1. clean Ge/Si(001)-(2×1) surface with three Ge layers on top, reaction PH3(g) → PH2* + H* (dissociative adsorption) at the two atoms of one dimer (bare Ge and bare Ge), periodic surface cell, 2.36 nm²: r²SCAN+rVV10 (remark: this method missed its lab check on barriers) E$_a$ from the adsorbed state 0.95 eV, apparent activation energy (TS relative to the separated reactants) -0.12 eV, energy barrier of the reverse step 1.42 eV
2. bare Ru(0001), reaction Hf(NMe2)4 → Hf(NMe2)3* + NMe2* (Hf(NMe2)4 = tetrakis(dimethylamido)hafnium) at a full inhibitor layer of CF3COOH (bound by CF3COOH → C2O2F3* + ½ H2; 6.3 per nm²), 1.57 nm² cell: r²SCAN+rVV10 (remark: not checked against measurements; from a constrained structure, not a true saddle; the adsorbed precursor is ionized, so this holds only at about one per cell; the inhibitors move aside, over an unknown barrier) activation barrier relative to the adsorbed state 5.89 eV
3. SiO$_2$(101) surface in the α-cristobalite phase with a silanol number of 4.9 OH/nm² (single silanols), etch step (*NH)(*O)2SiF + HF(g) + NH3(g) → (*NH)(*O)SiF2 + *OH + NH3(g) (HF breaking the Si-O back bond, with NH3 as the proton's relay; NH in place of one of the site's O neighbours), supercell cross-section 1.63 nm²: rev-vdW-DF2//r²SCAN+rVV10 (remark: r2SCAN+rVV10 missed its lab check on barriers; a barrierless path may exist; a lower adsorbed state, with the proton already passed, may exist; the saddle may be that of another motion) E$_a$ (from the adsorbed state) 1.19 eV
4. amorphous Si$_3$N$_4$ surface with 4.3 NH$_2$ nm⁻² and 4.3 NH nm⁻², reaction APTES → C9H22NO3Si* + H* (by N-H scission, opening one of the surface's Si-N bonds; APTES = (3-aminopropyl)triethoxysilane), simulation cell cross-section 1.16 nm²: rev-vdW-DF2//r²SCAN+rVV10 (remark: r2SCAN+rVV10 missed its lab check on barriers; crowded by its periodic images; its edge-sharing tetrahedra may be unusually reactive; one patch of a glass that a learned potential made; the slab has a lower form) activation barrier relative to the adsorbed state 1.32 eV, apparent barrier (transition state vs. separated reactants) 0.07 eV
5. otherwise clean silicon (001)-(2×1) surface, reaction SiHCl2* → SiHCl* + Cl* (decomposition of an adsorbed fragment; the group's Cl moves to a surface Si atom that is three or more bonds from its site, and its Si atom bonds to a surface Si atom that is two bonds from its site) at the two atoms of one dimer (Si-SiHCl2 and Si-H), periodic surface cell, 2.36 nm²: HSE06-D3(BJ)//r²SCAN+rVV10 (remark: r2SCAN+rVV10 missed its lab check on barriers; a state with two lone dangling bonds may have a lower, spin-polarized form) E$_{act}$, measured from the start of the reaction coordinate 0.71 eV, energy barrier of the reverse step 1.26 eV, overall kinetic barrier (largest cumulative energy climb between any state and a later one) 0.71 eV
6. clean (111) surface of iridium, etch step O2(g) → O (on 1 Ir) + O (on 3 Ir) (O2 breaking its O-O bond), 1.02 nm^2 surface supercell: r²SCAN+rVV10 (remark: not checked against measurements) E$_a$ from the adsorbed state 0.14 eV, energy of the transition state relative to the isolated reactants -1.22 eV, E$_b$,rev 1.34 eV
7. GaN(0001), with three Cl for every four top Ga atoms, etch step *GaCl2 + *N + HF(g) + H2O(g) → *GaCl2-F + *N-H + H2O(g) (HF splitting its H-F bond over GaCl2 and N, with H2O as the proton's relay), 1.05 nm^2 surface supercell: rev-vdW-DF2//r²SCAN+rVV10 (remark: not checked against measurements; a higher saddle may lie on the way; other bonds change too; the polar slab has an unscreened field; the saddle covers only a later part of the step) E$_a$ from the adsorbed state 2.38 eV, energy of the transition state relative to the isolated reactants 1.13 eV
8. clean Ge(001)-2×1, reaction SiH3Cl(g) → SiH2Cl* + H* (dissociative adsorption) at the two atoms of one dimer (bare Ge and bare Ge), 2.56 nm² cell: rev-vdW-DF2//r²SCAN+rVV10 (remark: r2SCAN+rVV10 missed its lab check on barriers) E$_a$ from the adsorbed state 0.54 eV, apparent activation energy (TS relative to the separated reactants) 0.24 eV, energy barrier of the reverse step 1.51 eV, overall kinetic barrier (largest cumulative energy climb between any state and a later one) 0.54 eV
9. amorphous Al2O3 with 7.2 OH per nm², reaction triazole* → triazole at a full inhibitor layer of 1,2,4-triazole (bound by triazole + OH* → C2H2N3* + H2O; 2.7 per nm²), 1.11 nm² cell: ωB97M-V//r²SCAN+rVV10 (remark: r2SCAN+rVV10 missed its lab check on layers' densities and losses; one patch of a glass that a learned potential made; the saddle may be that of another motion; the slab has a lower form) reaction barrier 0.81 eV
10. adsorbate-free GaP(001) in the 2×4 mixed-dimer structure, reaction PH3(g) → PH2* + H* (dissociative adsorption; PH2 goes to the Ga atom and H to the P atom) at the two atoms of one dimer (bare Ga and bare P), periodic surface cell, 2.36 nm²: HSE06-D3(BJ)//r²SCAN+rVV10 (remark: r2SCAN+rVV10 missed its lab check on barriers) E$_a$ from the adsorbed state 0.99 eV, apparent activation energy (TS relative to the separated reactants) 0.22 eV, energy barrier of the reverse step 1.26 eV
11. amorphous Si$_2$N$_2$O slab bearing NH$_2$ (1.7 nm⁻²), OH (3.4 nm⁻²) and NH (3.4 nm⁻²), reaction O-H* + Si3H8 → O-SiH2(SiH3)* + SiH4, simulation cell cross-section 1.18 nm²: ωB97M-V//r²SCAN+rVV10 (remark: r2SCAN+rVV10 missed its lab check on barriers; its edge-sharing tetrahedra may be unusually reactive; one patch of a glass that a learned potential made; the slab has a lower form) activation barrier relative to the adsorbed state 1.72 eV, apparent barrier (transition state vs. separated reactants) 1.03 eV
12. clean GaAs(110), reaction HfCl4 → HfCl3* + Cl* (dissociative adsorption), periodic surface cell, 1.35 nm²: HSE06-D3(BJ)//r²SCAN+rVV10 (remark: r2SCAN+rVV10 missed its lab check on barriers) E$_a$ from the adsorbed state 0.45 eV, apparent activation energy (TS relative to the separated reactants) -1.07 eV, reverse barrier from an intermediate 0.36 eV, overall kinetic barrier (largest cumulative energy climb between any state and a later one) 0.45 eV
13. Cu2O(100) with 5.6 bridging OH per nm² (a model of copper's native oxide), reaction O-H* + SiMe3(NMe2) → O-SiMe3* + HNMe2 (SiMe3(NMe2) = (dimethylamino)trimethylsilane), 1.43 nm² cell: r²SCAN+rVV10 (remark: this method missed its lab check on barriers) activation barrier relative to the adsorbed state 0.76 eV, apparent barrier (transition state vs. separated reactants) -0.21 eV
14. otherwise hydrogen-covered 4H-SiC(0001), reaction C2H4(g) → C2H4* (addition to dangling bonds; one C atom bonds to the bare site) at a bare Si atom, neighbouring Si site occupied by H, cell area 0.98 nm²: r²SCAN+rVV10 (remark: this method missed its lab check on barriers; no saddle was found) E$_{act}$, measured from the start of the reaction coordinate 0.00 eV
15. bare TiN(100), reaction W(CO)6 → W(CO)5* + CO* at a full inhibitor layer of butanethiol (bound by BuSH → C4H9S* + ½ H2; 5.6 per nm²), 1.78 nm² cell: rev-vdW-DF2//r²SCAN+rVV10 (remark: not checked against measurements; from a constrained structure, not a true saddle; its electronic state is in doubt; the inhibitors move aside, over an unknown barrier; the reference layer relaxed to a lower form) activation barrier relative to the adsorbed state 5.88 eV
16. OH-terminated amorphous HfO$_2$ (6.7 OH nm⁻²), reaction [C4H9O3P]H* + Hf(OtBu)4 → [C4H9O3P]Hf(OtBu)3* + tBuOH (Hf(OtBu)4 = tetrakis(tert-butoxo)hafnium) at a full inhibitor layer of butylphosphonic acid (bound by BuPO3H2 + OH* → PC4H10O3* + H2O; 3.3 per nm²), less one molecule per cell,, simulation cell cross-section 1.19 nm²: ωB97M-V//r²SCAN+rVV10 (remark: not checked against measurements; crowded by its periodic images; one patch of a glass that a learned potential made) activation barrier relative to the adsorbed state 0.78 eV